Simulation summary

Formula, Space group, Theory, Real dielectric function ε1(633 nm), Absorptive part ε2 of the complex permittivity for 633 nm light
orthorhombic YSn₃, Cmcm, r2SCAN meta-GGA, -8.9, 23
Rh2Ir, P-3m1, r2SCAN meta-GGA, -34, 37
Ca2Pt4SnGe3, P-4m2, r2SCAN meta-GGA, -9.8, 13
orthorhombic Ba₂PtSn₃, Fmmm, r2SCAN meta-GGA, 2.1, 11
Pa3Ru2RhGa3, P-62m, r2SCAN meta-GGA, 5.7, 24
tetragonal Ba₂Ni₄Ga₃Sn, P-4m2, r2SCAN meta-GGA, -7.3, 14
tetragonal AuHfN, I4/mmm, r2SCAN meta-GGA, -0.74, 6.5
Sc4Ru2CuGa, R-3m, r2SCAN meta-GGA, 4.8, 12